When the transition state of the gas-phase oxidative addition Ru(PhEt) + H2S → RuH(PhEt)(SH) (triplet path; PhEt: ethylbenzene) is calculated with ωB97X-D3(BJ), the d(S–H) of the breaking bond is 1.38 Å, the Mayer bond order of the scissile sulfur–hydrogen bond is 0.86, the bond-forming Ru···S distance is 2.41 Å, the MBO of the forming Ru–S bond is 0.55, the bond-forming Ru···H distance is 2.21 Å and the MBO of the forming Ru–H bond is 0.11.
When the gas-phase oxidative-addition TS for Mo(CO)5 + H2S → MoH(SH)(CO)5 (on the singlet surface) is calculated with ωB97X-D3(BJ), the d(S–H) of the breaking bond is 1.99 Å, the Mayer bond order of the scissile sulfur–hydrogen bond is 0.21, the bond-forming Mo···S distance is 2.54 Å, the MBO of the forming Mo–S bond is 0.83, the bond-forming Mo···H distance is 1.71 Å and the MBO of the forming Mo–H bond is 0.58.
When the transition state of the gas-phase oxidative addition Rh(C2H4)2(acac) + H2S → RhH(C2H4)2(acac)(SH) (singlet path; acac: acetylacetonate) is calculated with ωB97X-D3(BJ), the d(S–H) of the breaking bond is 1.74 Å, the Mayer bond order of the scissile sulfur–hydrogen bond is 0.35, the bond-forming Rh···S distance is 2.33 Å, the MBO of the forming Rh–S bond is 0.82, the bond-forming Rh···H distance is 1.58 Å and the MBO of the forming Rh–H bond is 0.53.